{"formula": "KBiZr2O6", "sg": "P4/mmm", "xc": "HSE06@PBE", "computed energy band gap [eV]": 3.55}
{"formula": "CdI2-type HfS₂", "xc": "HSE06@PBE", "computed energy band gap [eV]": 1.75, "experiment": "band gap = 1.9 eV"}